Computed values

We ran DFT-LDA on Mo6BGe2 in P-31m, No. 162 (remark: doubtful: the cell and its end members may not have kept one structure) and found that its ΔE_mix vs. P-31m Mo2Ge and P-31m Mo2B is -30.26 meV atom⁻¹.